{"compound": "scandium nickel fluoride ScNiF5", "space_group": "No. 15", "system": "neutral antisite nickel on the scandium sublattice, 28-atom supercell, elemental reference states", "method": "DFT (PBEsol)", "remark": "not the ground state", "E_f [eV]": 9.74}
{"compound": "rhodium zinc germanide Rh4ZnGe2", "space_group": "No. 123", "method": "DFT (r2SCAN)", "a-axis length [angstrom]": 4.143, "c-axis lattice parameter [angstrom]": 5.833}
{"compound": "Pd2In3 intermetallic", "space_group": "No. 164", "system": "indium-site lead (6-fold site), substitution level 1/18", "method": "MS-PBEl", "remark": "doubtful: it includes the strain energy of another functional's geometry", "ΔE_sub [eV]": 0.90}
{"compound": "Ga3AlP2Sb2", "space_group": "No. 25", "system": "neutral missing antimony atom (next to 4 Ga), 32-atom host supercell", "method": "hybrid DFT (HSE06)", "theoretical gap between the highest occupied and lowest unoccupied levels [eV]": 0.000}
{"compound": "cadmium tin oxide Cd2SnO4", "space_group": "No. 55", "system": "cadmium-site thallium, substitution level 1/8", "method": "DFT (LDA)", "remark": "doubtful: it includes the strain energy of another functional's geometry", "ΔE_sub [eV]": 1.41}
{"compound": "strontium lanthanum gallium oxide SrLaGaO4", "space_group": "No. 107", "method": "DFT (PBEsol)", "theoretical direct band gap [eV]": 3.487}
{"compound": "sodium actinium yttrium sulfide Na2AcYS4", "space_group": "No. 10", "system": "sulfur-site phosphorus (next to 2 Ac, 3 Na and 1 Y), substitution level 1/16", "method": "DFT (r2SCAN)", "a-axis length [angstrom]": 7.104, "lattice constant b [angstrom]": 4.155, "c-axis lattice parameter [angstrom]": 7.263, "⟨d⟩ from the doped site to its 6 NNs [angstrom]": 2.974, "lattice volume change on a per-atom basis [%]": 0.627}
{"compound": "NiSbAs(010) slab", "space_group": "No. 31", "system": "t_film = 9.8 Å", "method": "DFT (r2SCAN)", "average DOS within approximately ±0.2 eV of the Fermi level [states/eV per atom]": 0.275}
{"compound": "Mg3Cd3Se4Te2", "space_group": "No. 156", "system": "neutral antisite cadmium on the tellurium sublattice (next to 4 Cd), 48-atom supercell, elemental reference states", "method": "DFT (LDA)", "remark": "doubtful: it includes the strain energy of another functional's geometry", "E_f [eV]": 2.84}
{"compound": "TaPd intermetallic", "space_group": "No. 129", "system": "(100) face, t_film = 4.9 Å", "method": "EAM (force field)", "surface energy [J/m2]": 1.97}
{"compound": "BaSrPo2", "space_group": "No. 123", "method": "hybrid DFT (HSE06)", "incompressibility [GPa]": 27}
{"compound": "potassium lead hafnium selenide K2PbHfSe4", "space_group": "No. 10", "system": "neutral missing potassium atom (site 1 of 2), 32-atom supercell, elemental reference states", "method": "hybrid DFT (HSE06)", "remark": "doubtful: it includes the strain energy of another functional's geometry", "E_f [eV]": 2.36}